Computed values

* SrScSn (#129), (100) slab, 4.8 Å thick film: HSE06 (remark: doubtful: it includes the strain energy of another functional's geometry) surface energy σ 0.80 J/m²